At the DFT (r2SCAN) level, ThPaNi$_{2}$As$_{2}$ (P-3m1) shows a mean ε2 over 800–2500 nm (interband only, no Drude term) of 20.
According to DFT (r2SCAN), Ca$_{2}$AuGa$_{7}$ (P-4m2) has a mean ε2 over 800–2500 nm (interband only, no Drude term) of 27.
According to DFT (r2SCAN), Pd2TiIn (P4/mmm) has a mean ε2 over 800–2500 nm (interband only, no Drude term) of 27.
According to DFT (r2SCAN), ScNb2Ru3 (P4/mmm) has a mean ε2 over 800–2500 nm (interband only, no Drude term) of 39.
At the DFT (r2SCAN) level, Mg$_{2}$PtGe$_{2}$ (C2/m) shows a mean ε2 over 800–2500 nm (interband only, no Drude term) of 23.
At the DFT (r2SCAN) level, Mn$_{2}$Pd$_{6}$B (P4/mmm) shows a mean ε2 over 800–2500 nm (interband only, no Drude term) of 34.
At the r2SCAN+rVV10 level, Ba$_{2}$NiAs$_{3}$ (Fmmm) shows a mean ε2 over 800–2500 nm (interband only, no Drude term) of 17.
According to DFT (r2SCAN), DyCoGa$_{5}$ (P4/mmm) has a mean ε2 over 800–2500 nm (interband only, no Drude term) of 28.